Calculated properties

Q: What does DFT-HSE06 give for the (110) surface of Ta4WMo5 (P4/mmm) (4.5 Å film)?
A: The computed band gap is 0.00 eV.

Task: estimate the DFT-HSE06 result for Au5Cu6Mn (No. 71).
Answer: electronic DOS in a window of about ±0.4 eV centered on the Fermi energy 0.244 states/eV per atom, spin polarization near the Fermi level -4.51 % and maximum local spin moment 4.437 μB